First-principles data

r2SCAN gives the (010) facet of molybdenum boron carbide (space group Cmcm) a workfunction of 4.12 eV. r2SCAN predicts that the (111) facet of InNb<sub>6</sub>Ta (space group Pm-3) has a workfunction of 3.74 eV. r2SCAN gives the (101) facet of η-Ta<sub>2</sub>N<sub>3</sub> (space group Pnma) a workfunction of 5.18 eV. r2SCAN gives the (107) surface of Zr4Cu3 (space group I4/mmm) a workfunction of 3.79 eV.